DFT results

Compound & Symmetry & Case & Theory & Density of states within about 0.2 eV of the Fermi energy [states/eV per atom] \\
\hline
Nb$_4$TaN$_5$ & No. 187 & +2.4% (11-20) biaxial strain & WC & 0.081 \\